Calculated properties

According to B3LYP-D4/C-PCM, the second intermediate in the aqueous cleavage of the Si-N bond of Si(NHSiH3)3-NH2 (a cluster model of silicon nitride) by water (helped by acetic acid) (3 further explicit waters, etchant at 1 mol/L, associative path; at this point: adduct) has a Si-N bond distance (bond to the leaving group) of 2.130 angstrom, a Si–O distance to the incoming group of 1.683 angstrom and a new bond–leaving group bond angle of 86 °.

At the rev-vdW-DF2 level, SiClCH3 adsorbed on Si-terminated MnP-type RhSi(011) (axes b < a < c) (remark: some starts fell apart, so it may be short-lived) shows a shortest Si–Rh bond length between adsorbate and surface of 2.34 angstrom, a d_C–H of the adsorbed species of 1.10 angstrom, a d_C–Si of the adsorbed species of 1.88 angstrom and a d_Si–Cl of the adsorbed species of 2.12 angstrom.

According to r2SCAN, an O atom (bonded to 2 In, 1 Ga and 1 Zn; 3.46 Å from the defect) at an O vacancy (charge +2; the missing O was bonded to 1 In and 2 Ga; nearest metals In at 2.1 Å, Ga at 2.6 Å, Ga at 2.7 Å, Zn at 3.2 Å and In at 3.3 Å) in amorphous phase of In-Ga-Zn-O with 2:1:1 cation stoichiometry (remark: not checked against measurements; a learned potential made the glass; without the cell's charged background, about 0.2 eV higher per unit of positive charge; with the core hole its sign may differ) has an initial-state O 1s binding energy relative to the average for oxygen in the defect-free film of 0.12 eV and an O 1s binding energy shift in the initial-state approximation, relative to the same atom without the defect of 0.22 eV.

At the B3LYP-D4/C-PCM with no outer waters level, [YF6]3− in water (singlet with an octahedral ligand arrangement) shows a max. harmonic vib. freq. of 412 cm^-1.